Computed values

We ran rev-vdW-DF2 on the NH$_{3}$ adsorbate on Ru(10$\bar{1}$5) precovered with ethylcyclopentadienyl at an areal density of 1.8 nm⁻² (1.69 nm² cell) and found that its shortest bond from adsorbate N to surface Ru is 2.22 Å and its longest N-H bond length within the adsorbate is 1.03 Å. When an O atom (bonded to 2 Ga and 1 Zn; 3.64 Å from the defect) at an O vacancy holding two H (charge +2; as one H on metal and a hydroxyl; the missing O was bonded to 2 Ga and 1 Zn; nearest metals Ga at 1.5 Å, Zn at 2.4 Å, Ga at 2.5 Å, Zn at 3.1 Å and Zn at 3.3 Å) in amorphous gallium zinc oxide with an atomic Ga:Zn ratio of 1:1 is calculated with LAK on r2SCAN geometries (remark: such values missed their lab check; a learned potential made the glass), the quadrupole coupling C_Q of ¹⁷O is 4.65 MHz. We ran PBE0-D3(BJ)//ωB97X-D3(BJ) on the reactant-complex minimum on the gas-phase potential energy surface for the protolysis Ti(CH3)Cl3 + (CH3)2NNH2 → Ti(CH3N(CH3)NH)(CH3)Cl2 + HCl (singlet) (remark: not checked against measurements) and found that its enthalpy at 298 K relative to the separated reactants is -63.9 kJ/mol. We ran PBE0-D3(BJ)/SMD//B3LYP-D4 on the aqueous-phase peracetic acid oxidation of the Ge-Sn bond in a Ge(OH)$_{3}$-SnH$_{3}$ cluster representing GeSn (3 further explicit waters, etchant at 1 mol/L, multistep oxidation) (remark: this method missed its lab check) and found that its Gibbs energy barrier at 25 °C (largest rise from the reactants or any minimum reached first) is 81.9 kJ/mol and its log10 of the Eyring rate per bond in s⁻¹ (25 °C, 1 mol/L of etchant) is -1.6. When Re on Ga's site in beta-Ga2O3 (C2/m) (on the Ga site with 4 O neighbours at a mean 1.84 Å, net spin 0 μB at charge +4 and 1 μB at charge +3, in a metastable form at charge +3) is calculated with DD-r2SCAN, the transition level above valence band (+4/+3) is 1.47 eV and the transition level below conduction band (+4/+3) is 4.07 eV. When an ordered monolayer of the phosphonic acid C7H9O3P (R-PO(OH)2 → RPO3H* + H*, R = benzyl, H* on a surface anion) on bare monoclinic HfO2(001) (3.79 molecules per nm², 2 per cell) is calculated with rev-vdW-DF2 (remark: this kind of calculation missed its lab check; includes a rearrangement of the surface), the monolayer thickness (from the uncoated surface's top atom to the molecules', not counting H) is 6.3 Å. We ran rev-vdW-DF2 on the reaction CH3OH* + I* → CH3O* + HI* on Mo(110) precovered with 5.3 I per nm² (1.12 nm² cell) (remark: the layer rearranges into a higher form than its reference, and a lower one may exist) and found that its O-H distance in the transition state (breaking bond) is 2.01 Å, its H-I distance in the transition state (forming bond) is 1.66 Å, its magnitude of the transition state's imaginary frequency (rigid slab) is 392 cm-1, its net Bader charge on the adsorbate in the transition state is -0.60 e and its zero-point correction to the forward barrier is -0.15 eV. When the reaction Ni(tmeda)Cl2* + Si* → Ni(tmeda)Cl* + SiCl* on Ni/Si-terminated NiSi(010) (axes b < a < c) (tmeda: tetramethylethylenediamine) is calculated with harmonic transition-state theory on RPBE//rev-vdW-DF2 (remark: a lower minimum lies just before the saddle; may include a sideways shift of the top layer, which this method favours; only an estimate, as no saddle converged; further bonds break past the saddle), the log10 of the forward rate constant in s⁻¹ (200 °C, per site at unit coverages) is 11.9, the log10 of the forward rate constant in s⁻¹ (300 °C, per site at unit coverages) is 12.1 and the log10 of the forward rate constant in s⁻¹ (400 °C, per site at unit coverages) is 12.2.